Calculations on the initial uptake of tetrakis(tert-butoxo)hafnium after the inhibitor bis(dimethylamino)dimethylsilane (100 Pa; a layer with a one-molecule gap in each cell wherever it stays) on clean Cu(111) compared with amorphous SiO2 with an OH density of 4.1 nm⁻² (precursor at 10 Pa) with transition-state theory on rev-vdW-DF2//r2SCAN+rVV10 (no better than guessing on published processes) (remark: this method missed its lab check on sticking probabilities; first steps on ideal surfaces, not a film's selectivity; one patch of a glass that a learned potential made; the slab has a lower form; this approach missed its lab check on selectivity; uptake on SiO2 may be too high) yield a decadic logarithm of the uptake rate ratio r(Cu(111))/r(SiO2) at 150 °C of 2.2.